First-principles data

- AuAl2 in No. 225, vacancy-mediated migration of Mo, substitutional on the Al site, paired with V_Al: DFT (r2SCAN) Bader charge on Mo at the saddle point 0.60 e, transition-state molybdenum magnetic moment 2.55 Bohr magnetons, transition-state relaxation volume 2.2 Å3, shortest Mo-Au interatomic distance at the saddle point 2.61 Å, shortest Mo-Al interatomic distance at the saddle point 2.83 Å
- additional molybdenum atom in the amorphous Sc2O3 matrix, total cell charge +5, mean over cells of the lowest-energy site: DFT (r2SCAN) (remark: a learned potential made the glass) Bader charge on the Mo atom 2.58 e, total magnetic moment 1 Bohr magnetons